First-principles data

transition state in the aqueous cleavage of the Si-O bond of Si(CH3)3-OCH2CH3 by water, 3 further explicit waters, in pure water, direct path with no adduct; at this point: Si-O forms, Si-O breaks and 4 H transfers; ωB97M-V/SMD//B3LYP-D4; WBI of the Si–O bond to the leaving group: 0.31; IAO partial charge of the central Si: 1.49 e; IAO-derived partial atomic charge on the O being displaced: -0.57 e; Wiberg bond order (WBO) of the forming silicon–oxygen bond: 0.37
sinoite (Si<sub>2</sub>N<sub>2</sub>O), silicon–oxygen divacancy, charge -1, spin 1/2, about C1 symmetry, nucleus: N with 3 Si at 1.71 to 1.76 Å, 2.66 Å from the atom with the most spin; HSE06; principal component of A(¹⁴N) with the smallest absolute value: 5.40 MHz; intermediate-magnitude principal value of the ¹⁴N hyperfine tensor: 5.50 MHz; largest-magnitude principal component of the nitrogen-14 hyperfine interaction: 12.7 MHz; core spin-polarisation contribution to the ¹⁴N Fermi contact term: -2.11 MHz
gas-phase dissociation Cu(OH)(dmap) → Cu(dmap) + OH, dmap: 1-dimethylamino-2-propoxo; PBE0-D3(BJ)//ωB97X-D3(BJ) (remark: not checked against measurements); bond cleavage energy at 0 K: 3.38 eV
loss of one O atom from adsorbed OOH to the W(110) surface, leaving OH* and O*; optB88-vdW//rev-vdW-DF2 (remark: the same calculation in rev-vdW-DF2 missed its lab check; the saddle is mainly another motion than the bond's breaking); forward activation barrier from the adsorbed reactant: 0.00 eV
orthorhombic PtSi [Pnma, No. 62], Cl atom occupying a Si lattice site; PBEsol + defect scattering theory (remark: not checked against measurements; the crystal distorts easily, so it may depend on the cell); Tr(Δρ<sub>0</sub>)/(3c) (c → 0): 52.4 μΩ cm per at.%; dρ_0,a/dc (c → 0): 54.5 μΩ cm per at.%; b-axis residual resistivity per atomic percent in the dilute limit: 45.1 μΩ cm per at.%; dilute-limit defect resistivity per at.% for current along c: 57.6 μΩ cm per at.%
H-terminated Si(110) (apart from the reaction site), band of the bend of SiH bonded to Ge and two Si (2 modes per cell) at the reacting site after the step SiH4(g) → SiH3* + H* (at two bonded surface atoms (bare Ge and bare Ge)), A<sub>cell</sub> = 1.3 nm²; rev-vdW-DF2 (remark: not checked against measurements; the product may have lower forms); IR intensity per cell from the dynamic dipole normal to the surface: 1.6 km/mol
amorphous In-Ga-Zn-O (In:Ga:Zn = 2:1:1), O atom (neighbours Ga at 1.80 Å (which has 4 O), Zn at 1.88 Å (4 O), In at 2.17 Å (6 O)), quenched sample no. 3, free of defects, convolved with a 1 eV broadening function, energies calibrated on the observed peak of ZnO; r2SCAN with half a core hole (remark: not checked against measurements; a learned potential made the glass); absolute height of the 1st of 3 peaks in the oxygen K-edge absorption spectrum: 0.86 Mb; σ<sub>abs</sub> at O K-edge peak 2 of 3: 0.94 Mb; O K-edge NEXAFS cross section at the 3rd of 3 maxima: 0.61 Mb
monoclinic ZrO<sub>2</sub> [P2<sub>1</sub>/c, No. 14], complex of an O self-interstitial and interstitial H, charge 0, spin 1/2, about C1 symmetry, nucleus: Zr with 8 O at 2.06 to 2.31 Å, 2.2 Å from the atom with the most spin; r2SCAN on HSE06 geometries (remark: this charge is never the stable one; the isotropic part is numerically unsure by about 3 MHz; the isotropic part lacks core polarization; in a test radical the isotropic part was over 25% off the all-electron value); isotropic component of the ⁹¹Zr hyperfine tensor: 12.9 MHz